Calculated properties

HSE06 hybrid DFT gives LiSr2AuO4 (No. 123) (-1% isotropic strain within the (001) plane) a volume of 13.7 Å³ per atom. mBEEF predicts that Tl2PbBr4 (C2/m) has a volume of 38.4 Å³ per atom. r2SCAN+D3(BJ) predicts that CH6F6N3Sb (No. 166) has a volume of 9.9 Å³ per atom. PET-MAD-S 1.6+D3(BJ) (machine-learned potential) gives Sr4As2ClBr (No. 74) a volume of 30.9 Å³ per atom. EAM (force field) predicts that TaCo5 (P-62m) has a volume of 11.9 Å³ per atom. DFT-LDA gives Cd5Zn2S6Se (No. 160) a volume of 22.6 Å³ per atom. MACE-MPA-0 (machine-learned potential) predicts that PuIr2Si2 (No. 129) (+2.25% axial strain in the [110] direction) (remark: not the ground state) has a volume of 17.2 Å³ per atom. DFT (PBEsol) gives Li12As2BiP (No. 44) (-2.4% axial strain in the [010] direction) a volume of 16.4 Å³ per atom.